Computed values

When the zinc–rhenium neutral-atom pair in isolation (lowest electronic state found, spin-unrestricted) is calculated with scalar-relativistic Hartree-Fock (remark: unlike r2SCAN's), the 2M_S at R = 0.7 Å is 3, the 2M_S at R = 0.8 Å is 3, the 2M_S at R = 0.9 Å is 3, the 2M_S at R = 1 Å is 3, the 2M_S at R = 1.1 Å is 3 and the 2M_S at R = 1.3 Å is 3.
We ran ωB97M-V//ωB97X-D3(BJ) on gaseous MoI5⁺ (rearranged, cation of: molybdenum pentaiodide) (remark: a ground state's spin is unsure) and found that its spin multiplicity of the ground state is 3.
When the mean line of the regular O atoms inside the amorphous SiO2 in a stack of amorphous SiO2 capped with amorphous HfO2 (model no. 2) is calculated with r2SCAN ΔSCF on HSE06 geometries (remark: one small model of the interface; includes this model's interface dipole), the E_B(O 1s) with respect to the VBM of a-HfO2, calibrated with a single experimental peak is 530.18 eV.
We ran HSE06 (relaxed in HSE06) on the F_O defect in a-In-Ga-Zn-O with a cation ratio of In:Ga:Zn = 2:1:2 (at an O site originally bonded to Zn at 2.01 Å, In at 2.08 Å, In at 2.19 Å, In at 2.24 Å) (remark: a learned potential made the glass; not checked against measurements; one site in one model; the ion has left its site, so it's more like an interstitial near a neutral vacancy) and found that its transition level ε(1+/1-) measured down from the CBM is -0.51 eV.